Simulation summary

Compound, Symmetry, Functional, Mixing energy relative to Ga2Te5 and In2Te5 in the Cmc21 structure [meV per atom]
InGaTe5, Cmc21, HSE06+D3, 3.206